{"compound": "orthorhombic Ba4CrO5", "space_group": "Cmcm, No. 63", "method": "r2SCAN+U", "volume [Å³/atom]": 19.6}
{"compound": "monoclinic Tl2SnTe2", "space_group": "Cm, No. 8", "method": "r2SCAN+rVV10", "volume [Å³/atom]": 33.2}